First-principles data

Calculations on F diffusion along the Σ5 (001) twist grain boundary in bcc Mo with RPBE (remark: the same calculation in r2SCAN missed its lab check) yield an E_seg relative to the most stable bulk Mo site (negative = bound) of -2.14 eV.